Simulation summary

[DFT-r2SCAN] Y₃Rh₄Hg [R3̄m], (112̄3) facet: workfunction = 3.47 eV
[DFT-r2SCAN] Mn₃Fe [Pmmm], (102) facet: workfunction = 4.29 eV